At the DFT-HSE06 level, NaAgTl$_2$F$_6$ [#146] shows a lattice constant a of 6.226 Å and a lattice constant c of 15.87 Å.
In the lab, undoped SiO2 (phase not stated) shows a band gap of 9.0 eV (300 K). According to TM, substitutional vanadium on the Si site (site 4 of 4) in SiO$_2$ [#5] (25% V substitution) has a theoretical widest gap near the Fermi level of 2.794 eV and a theoretical gap between filled and empty levels of 0.611 eV.